DFT results

rev-vdW-DF2 on r²SCAN+rVV10 geometries run on amorphous SiO2 of ordinary density, built by bond switching, reaction Si-O + NH3 → Si-NH2 + H-O of one molecule with one Si-O bond, at one 1.61 Å bond picked as typical, with the attacked Si bonded to 4 O, and the leaving O to 2 Si at an angle of 146° to the bond (remark: barely checked against measurements; the glass is a bond-switching model; other bonds change too; probably about 0.2 eV too low, to judge by coupled cluster on molecules; includes the molecule's move from another atom, where it may react more easily) finished: activation barrier ΔE‡ referenced to the molecule's most stable precursor state at the bond = 1.83 eV
r²SCAN+rVV10 run on a free-standing (-111) film of 5 cation layers cut from monoclinic (P21/c) HfO2, with 2 × (O replaced by 2 F) on each face per 44 Å² cell (remark: not checked against measurements) finished: γ_surf (mean of both faces, relative to the crystal and free HF and H2O at 0 K) = -0.10 J m⁻², energy with respect to the bulk monoclinic (P21/c) phase and isolated HF and H2O molecules at 0 K = -27.8 meV per cation, reaction energy ΔE_r of the pristine film with HF, releasing H2O, per O replaced by 2 F (negative if favourable) = -2.185 eV, absolute electrostatic potential energy difference between the vacuum regions on either side of the slab = 0.00 eV, ionization energy shift with respect to the bare film (referenced to the bulk band edge, average of both faces) = 1.03 eV
PBEsol on HSE06 geometries run on indium gallium zinc oxide InGaZnO4 (P2/m), Pt_Ga center, Ga and Zn ordered in rows, charge +2, spin 1/2, about C1 symmetry, nucleus: Zn with 4 O at 1.94 to 2.10 Å, 3.51 Å from the atom with the most spin (remark: the isotropic part lacks core polarization) finished: ⁶⁷Zn isotropic hyperfine interaction A_iso = 1.07 MHz, ⁶⁷Zn anisotropic hyperfine constant b (A∥ = a + 2b) = 2.21 MHz
transition-state theory on r²SCAN+rVV10 run on clean Si(001)-2×1, reaction NH3(g) → NH2* + H* (dissociative adsorption) at facing atoms of two dimer rows (bare Si and bare Si), 2.36 nm² cell (remark: this method missed its lab check on barriers; the path was followed in a higher electronic state) finished: log10 surface reaction rate constant (s⁻¹, from the adsorbed state, 1000 °C) = 8.4
PBE0-D3(BJ)//ωB97X-D3(BJ) run on gas-phase abstraction reaction of InCl3 with SiCl3 to give InCl2 and SiCl4 finished: heat of reaction ΔH at 298 K = -95.9 kJ/mol
transition-state theory on rev-vdW-DF2//r²SCAN+rVV10 run on Ru (0001), bare, reaction RuO4 → RuO3* + O* at a full inhibitor layer of acetic acid (bound by AcOH → C2H3O2* + ½ H2; 7.6 per nm²), less one molecule per cell,, surface cell area 1.57 nm², p = 10 Pa (remark: not checked against measurements; with estimated vibrations) finished: log10 of the back-reaction rate constant in s⁻¹ at 250 °C = 9.1
CCSD(T)//ωB97X-D3(BJ) run on gaseous WS, name: tungsten monosulfide (remark: not checked against measurements; a ground state's spin is unsure) finished: vertical electron affinity = 1.37 eV, electron affinity (adiabatic) = 1.52 eV, negative-ion vertical detachment energy = 1.59 eV
transition-state theory on rev-vdW-DF2//r²SCAN+rVV10 run on W (110), bare, reaction Ta(NtBu)(NMe2)3 → Ta(NtBu)(NMe2)2* + NMe2* (Ta(NtBu)(NMe2)3 = (tert-butylimido)tris(dimethylamido)tantalum), surface cell area 1.13 nm², p = 10 Pa (remark: this method missed its lab check on sticking probabilities; the product can fall back, so it assumes a further step that takes 1 s) finished: log10 of the net rate per site in s⁻¹ at 150 °C, ignoring competing reactions = 4.0, log10 of the net rate per site in s⁻¹ at 250 °C, ignoring competing reactions = 3.8, log10 of the net rate per site in s⁻¹ at 350 °C, ignoring competing reactions = 3.5, log10 of the net rate per site in s⁻¹ at 450 °C, ignoring competing reactions = 3.2